## diamond cubic Si (Fd-3m), Bi on Si's site next to Zn on Si's site, charge -1
DFT-r2SCAN results
remark: such values missed their lab check; one k-point can split like atoms by about 0.3 eV; the frozen core may make Si's shifts 10 to 20% too large
mean initial-state Si 2p binding energy shift of 3 atoms at 2.8 Å from the defect centre, relative to the pristine crystal: -0.94 eV
mean initial-state Si 2p binding energy shift of 3 atoms at 3.4 Å from the defect centre, relative to the pristine crystal: -0.15 eV
mean initial-state Si 2p binding energy shift of 2 atoms at 4.0 Å from the defect centre, relative to the pristine crystal: -0.34 eV
mean initial-state Si 2p binding energy shift of 5 atoms at 4.2 Å from the defect centre, relative to the pristine crystal: -0.21 eV
mean initial-state Si 2p binding energy shift of 3 atoms at 4.6 Å from the defect centre, relative to the pristine crystal: -0.39 eV

## low quartz (SiO2), Si-site Sn adjacent to O-site S, in the q = 0 charge state
DFT-r2SCAN results
remark: such values missed their lab check
Si 2p binding energy shift relative to defect-free bulk in the initial-state approximation (single atom 3.3 Å from the defect centre): -0.21 eV
O 1s binding energy shift relative to defect-free bulk in the initial-state approximation (single atom 3.4 Å from the defect centre): 0.16 eV
Si 2p binding energy shift relative to defect-free bulk in the initial-state approximation (single atom 3.5 Å from the defect centre): -0.27 eV
O 1s binding energy shift relative to defect-free bulk in the initial-state approximation (single atom 3.6 Å from the defect centre): 0.15 eV
initial-state ΔEB(O 1s), defective minus perfect crystal, for a single atom 3.7 Å from the defect centre (lower signed value of 2 site types there): -0.10 eV
average initial-state O 1s core-level shift (CLS, binding-energy scale) from pristine bulk for 2 atoms in the shell 3.7 Å from the defect center, higher in value of the shell's 2 environments: 0.02 eV

## 4H-SiC, H interstitial adjacent to a C self-interstitial, 4H polytype, -1 charge state, C site with 4 Si neighbors at 1.88–1.90 Å
DFT-r2SCAN results
remark: such values missed their lab check; the frozen core may make Si's shifts 10 to 20% too large
Si 2p binding energy shift relative to defect-free bulk in the initial-state approximation (single atom 1.9 Å from the defect centre): -1.15 eV
Si 2p binding energy shift relative to defect-free bulk in the initial-state approximation (single atom 2.0 Å from the defect centre): -0.57 eV
Si 2p binding energy shift relative to defect-free bulk in the initial-state approximation (single atom 2.2 Å from the defect centre): -0.63 eV
Si 2p binding energy shift relative to defect-free bulk in the initial-state approximation (single atom 2.5 Å from the defect centre): -0.33 eV
Si 2p binding energy shift relative to defect-free bulk in the initial-state approximation (single atom 2.6 Å from the defect centre): -0.26 eV
Si 2p binding energy shift relative to defect-free bulk in the initial-state approximation (single atom 2.8 Å from the defect centre): -0.40 eV

## β-Si3N4 (P63/m), interstitial N, charge -3
DFT-r2SCAN results
remark: such values missed their lab check; the frozen core may make Si's shifts 10 to 20% too large
mean initial-state Si 2p binding energy shift of 3 atoms at 1.7 Å from the defect centre, relative to the pristine crystal: -1.36 eV
mean initial-state Si 2p binding energy shift of 3 atoms at 3.2 Å from the defect centre, relative to the pristine crystal: -1.19 eV
mean initial-state Si 2p binding energy shift of 3 atoms at 5.2 Å from the defect centre, relative to the pristine crystal: -1.77 eV

## sinoite (Si2N2O), Si vacancy defect adjacent to an O vacancy defect, in the q = -2 charge state
DFT-r2SCAN results
remark: such values missed their lab check; the frozen core may make Si's shifts 10 to 20% too large
Si 2p binding energy shift relative to defect-free bulk in the initial-state approximation (single atom 2.8 Å from the defect centre): 0.23 eV
Si 2p binding energy shift relative to defect-free bulk in the initial-state approximation (single atom 3.0 Å from the defect centre): -2.37 eV
mean initial-state Si 2p binding energy shift of 2 atoms at 3.2 Å from the defect centre, relative to the pristine crystal: -2.40 eV
mean initial-state Si 2p binding energy shift of 2 atoms at 3.3 Å from the defect centre, relative to the pristine crystal: -2.44 eV
Si 2p binding energy shift relative to defect-free bulk in the initial-state approximation (single atom 3.5 Å from the defect centre): -2.33 eV
Si 2p binding energy shift relative to defect-free bulk in the initial-state approximation (single atom 3.8 Å from the defect centre): -0.65 eV

## zinc-blende SiGe (F-43m), interstitial O next to interstitial O, an ordered alloy, charge 0
DFT-r2SCAN results
remark: such values missed their lab check; one k-point can split like atoms by about 0.3 eV; the frozen core may make Si's shifts 10 to 20% too large
Si 2p binding energy shift relative to defect-free bulk in the initial-state approximation (single atom 1.0 Å from the defect centre): -0.04 eV
Si 2p binding energy shift relative to defect-free bulk in the initial-state approximation (single atom 3.3 Å from the defect centre): -0.02 eV
Si 2p binding energy shift relative to defect-free bulk in the initial-state approximation (single atom 3.4 Å from the defect centre): -0.01 eV
Si 2p binding energy shift relative to defect-free bulk in the initial-state approximation (single atom 3.7 Å from the defect centre): -0.17 eV
Si 2p binding energy shift relative to defect-free bulk in the initial-state approximation (single atom 4.0 Å from the defect centre): -0.01 eV
initial-state ΔEB(Si 2p) w.r.t. perfect crystal (avg. of 2 atoms at r = 4.1 Å from defect center, lower-valued of 2 site types at this r): -0.08 eV